formula & space group & system & functional & remark & result \\
\hline
monoclinic InGaZnO$_4$ & P2/m & Al$_{Ga}$-Vac$_{Ga}$ pair, Ga and Zn ordered in rows, charge -3, atom: Ga with 5 O at 1.87 to 2.02 Å, 3.0 Å from the defect & HSE06 ΔSCF on r2SCAN geometries & such values missed their lab check, which had only other elements & Ga 2p binding energy shift with respect to the pristine bulk -1.41 eV \\
dissociation of an isolated BHBr$_2$ molecule into BBr$_2$ and H⁻ upon capture of a free electron & - & - & CCSD(T)//ωB97X-D3(BJ) & not checked against measurements & thermochemical threshold at 0 K 3.67 eV \\
Si & - & C$_{Si}$-C$_{i}$ pair, charge -1, spin 1/2, about C2v symmetry, nucleus: Si with 4 Si at 2.34 to 2.35 Å, 4.43 Å from the atom with the most spin, mean of 4 alike & DD-PBE0 on HSE06 geometries & - & net unpaired spin inside the atomic Voronoi polyhedron 0.014 electrons \\
scandium-doped wurtzite GaN (37.5% of cation sites) & - & stress-free, one quasi-random Ga30Sc18N48 cell, single domain & hybrid DFT (HSE06) & not checked against measurements & e$_{33}$ 1.74 C/m2; e$_{31}$ -0.53 C/m2; e$_{15}$ -0.23 C/m2; substrate-clamped piezoelectric coefficient (e$_{31}$,f) -1.50 C/m2 \\
(100)-oriented TiO$_2$/ZrO$_2$ superlattice in the rutile structure & - & 2 and 1 cation planes in turn, stress-free, space group Pnn2, the ideal rutile cell's axes & PBEsol on r2SCAN+rVV10 geometries & this method missed its lab check; the rutile cell can't hold a distortion that may lower it & optical dielectric constant along the a axis 6.32; high-frequency dielectric constant along b 6.38; high-frequency dielectric constant along c 6.87 \\
rutile-structured TiO$_2$ with Ti-site Ge substitution (1 in 8 f.u.) & - & (110) film at -2% biaxial strain, space group C2/m & DFT (LDA) & not checked against measurements; for one orientation of the dopants & deformation energy vs. the unstressed lattice 48.0 meV per formula unit; average in-plane stress (tensile positive) -13.2 GPa \\
Ir(acac)(CO) adsorbed on Al/Ir-terminated IrAl(110) & - & acac: acetylacetonate & optB88-vdW//rev-vdW-DF2 & the same calculation in rev-vdW-DF2 missed its lab check & formation energy relative to Ir(s), CH$_4$(g), H$_2$O(g) and H$_2$(g) 5.66 eV \\
gas-phase ion-pair formation e⁻ + MoCp(CO)2 → Mo(CO)2⁺ + Cp⁻ + e⁻ & - & - & PBE0-D3(BJ)//ωB97X-D3(BJ) & not checked against measurements & thermochemical threshold at 0 K 9.66 eV \\
a-In–Ga–Zn–O with cation ratio In:Ga:Zn = 4:2:3 & - & In atom (neighbours O at 2.08, 2.12, 2.13, 2.24 and 2.25 Å; nearest metal Ga at 3.19 Å; 2.34 Å from the defect) at an O vacancy (charge +2; the missing O was bonded to 2 In and 1 Ga; nearest metals In at 2.3 Å, In at 2.3 Å, Ga at 2.4 Å, Zn at 2.6 Å and Zn at 3.4 Å) & DFT (r2SCAN) & such values missed their lab check, which had only other elements; a learned potential made the glass & ¹¹⁵In quadrupole coupling C_Q (eQV_zz/h) -225 MHz; quadrupolar asymmetry 0.79 \\
CN/RuSi(110), CsCl-type, Ru/Si-terminated surface & - & 0.97 nm² cell & r2SCAN+rVV10//rev-vdW-DF2 & not checked against measurements; the surface itself rearranges; at best metastable in rev-vdW-DF2 & adlayer formation energy per adsorbate at 12.3 nm⁻², from CH$_4$(g), NH$_3$(g) and H$_2$(g) 3.67 eV \\
β-Si$_3$N$_4$(0001) functionalized with NH$_2$ at 6.0/nm² and NH at 6.0/nm² & - & band of the symmetric N-H stretch of hydrogen-bonded NH2 bonded to Si (the higher in wavenumber of 2 such; 2 modes per cell) at the reacting site after the step N-MoF5* + N2H4 → N-MoF4(NHNH2)* + HF (earlier: MoF6 binds at N-H and loses F as HF; one surface proton had also moved), 1.5 nm² cell & rev-vdW-DF2 & not checked against measurements; the product may have lower forms & I$_{IR}$ per cell (E ⊥ surface) 16 km/mol \\
Cl at the Σ3 (112)[1-10] symmetric tilt grain boundary in fcc Cu & - & most stable site, one solute atom per 0.63 nm² & DFT (r2SCAN) & - & shortest Cl-Cu distance from the solute 2.39 angstrom; Bader charge of the Cl solute -0.61 e; Cl solute Voronoi volume 13.7 Å^3 \\
monoclinic ZrO$_2$($\bar{1}$11), hydroxylated (4.5 bridging OH per nm²) & - & reaction aniline → NHPh* + H* (by N-H scission), 1.33 nm² cell, gas at 10 Pa & transition-state theory on HSE06-D3(BJ)//r2SCAN+rVV10 & r2SCAN+rVV10 missed its lab check on sticking probabilities; includes a rearrangement of the surface; with estimated vibrations & log10 k$_{fwd}$ (k$_{fwd}$ in s⁻¹, adsorbed reactant) at 250 °C 4.8 \\
I atom transfer from adsorbed SiI$_3$CH$_3$ to the Si-terminated NbSi$_2$(10$\bar{1}$2) surface, leaving SiI$_2$CH$_3$* & - & - & optB88-vdW//rev-vdW-DF2 & the same calculation in rev-vdW-DF2 missed its lab check & saddle-point energy with respect to the gaseous reactant -0.59 eV \\
antipolar Pbca-ZrO$_2$ with 3.12% of the host cations replaced by strontium and 1.56% of the oxygen sites left vacant to compensate & - & clamped to the polar phase's (001) plane at +3% biaxial strain, in its own lowest orientation, one quasi-random Zr31SrO63 cell & HSE06 on r2SCAN+rVV10 geometries & not checked against measurements & total energy relative to the ferroelectric orthorhombic (Pca2_1) film -18.5 meV per formula unit \\
wurtzite AlN & P63mc & interstitial P & DFT (r2SCAN) & - & d$_{NN}$(P–N) at q = +5 1.65 angstrom; d$_{NN}$(P–N) at q = +3 1.73 angstrom; d$_{NN}$(P–N) at q = +1 1.72 angstrom; d$_{NN}$(P–N) at q = 0 1.65 angstrom; d$_{NN}$(P–N) at q = -1 1.72 angstrom \\
reaction Ru(acac)2(CO)2* + O* → Ru(acac)(CO)2* + CH3C(O)2CHC(CH3)O* on Ru(0001) & - & acac: acetylacetonate & r2SCAN+rVV10//rev-vdW-DF2 & the same calculation in rev-vdW-DF2 missed its lab check; only an estimate, as no saddle converged & E$_{TS}$ − E$_{IS}$, with the reactants adsorbed separately as the initial state 1.24 eV \\
orthorhombic Si$_2$N$_2$O & Cmc2$_1$ & C$_{N}$-Vac$_{O}$ pair, charge +2, spin 1/2, about C1 symmetry, nucleus: C with 3 Si at 1.80 to 1.81 Å, part of the defect and with the most spin & hybrid DFT (HSE06) & - & ¹³C isotropic hyperfine parameter a$_{iso}$ 60.2 MHz; axial component b of the carbon-13 hyperfine tensor (A∥ = a + 2b) 67.0 MHz; net unpaired spin inside the atomic Voronoi polyhedron 0.799 electrons; s-projected spin magnetization within the atom's PAW sphere 0.021 electrons; N$_p$↑ − N$_p$↓ in the atom's PAW sphere 0.374 electrons \\
(116) symmetric tilt boundary with tilt axis [1$\bar{1}$0] in C11b MoSi$_2$ & - & - & LAK + Landauer transport & the same calculation in r2SCAN missed its lab check on pure metals' clean boundaries; sensitive to the cell, as the crystal has few channels & area-specific resistance 3.93 fΩ m²; mean reflection coefficient for electrons 31.8 %; Landauer conductance divided by cross-sectional area 0.08085 ×10¹⁵ S/m² \\
heavily doped InP (F-43m) with 1.56% substitution of P by Si ([Si] = 3.1×10²⁰ cm⁻³) & - & periodic array of neutral dopants, at the undoped r2SCAN+rVV10 lattice, no spin-orbit coupling & LAK on r2SCAN geometries & not checked against measurements & theoretical host bandgap before doping 1.599 eV \\
the gas-phase dissociation RuH2(CO)3 → RuH2(CO)2 + CO & - & - & B2GP-PLYP-D3(BJ)//ωB97X-D3(BJ) & not checked against measurements & 0 K bond dissociation energy 1.71 eV \\
bare TiN(100) & - & reaction [C2H3O2]* + WCl5 → Cl* + [C2H3O2]WCl4* at a full inhibitor layer of acetic acid (bound by AcOH → C2H3O2* + ½ H2; 5.6 per nm²), 1.78 nm² cell, gas at 10 Pa & transition-state theory on optB88-vdW//r2SCAN+rVV10 & not checked against measurements; an unconfirmed saddle; each molecule is taken to wait as the bound ion; in the adsorbed product the ligand only bridges to the surface; the adsorbed precursor is ionized, so this holds only at about one per cell; the product can fall back, so it assumes a further step that takes 1 s; with estimated vibrations & log10(net TOF / s⁻¹) at 250 °C, without competing reactions -9.2; log10(net TOF / s⁻¹) at 400 °C, without competing reactions -10.5; log10(net TOF / s⁻¹) at 550 °C, without competing reactions -11.3 \\
a-In–Ga–Zn–O with cation ratio In:Ga:Zn = 1:4:1 & - & O atom (of a hydroxyl; neighbours Ga at 1.92 Å (which has 5 O), Ga at 2.04 Å (5 O), In at 2.55 Å (6 O); H at 0.991 Å; 0.99 Å from the defect) at interstitial H (charge -1; as a hydroxyl; nearest metals Ga at 2.4 Å, Ga at 2.5 Å, In at 2.6 Å, Ga at 2.7 Å and In at 2.9 Å) & DFT (r2SCAN) & not checked against measurements; a learned potential made the glass; metals trap two of the electrons, and in HSE06 such forms are almost never as stable as charge +1; includes a lasting rearrangement of the glass; without the cell's charged background, about 0.2 eV higher per unit of positive charge; with the core hole its sign may differ & ΔE$_B$(O 1s, initial state) with respect to the pristine-film O average 0.90 eV; initial-state contribution to the O 1s binding energy shift, referenced to the same atom with no defect present 1.06 eV \\
tetragonal La$_3$Ga$_4$Cl & I4/mcm & r2SCAN structure & LAK + Boltzmann transport with a constant relaxation time & the same calculation in r2SCAN missed its lab check on Hall coefficients for a constant mean free path; the mean Hall coefficient's sign depends on the scattering that is assumed & 295 K ordinary Hall coeff. (low field, B along a, − for electrons, + for holes) -1.42 ×10⁻¹⁰ m³/C; initial slope dρ_H/dB of the ordinary Hall resistivity at 295 K for B ∥ c (negative if electron-like) 18.7 ×10⁻¹⁰ m³/C; directionally averaged low-field Hall coefficient R$_0$ at T = 295 K 5.29 ×10⁻¹⁰ m³/C \\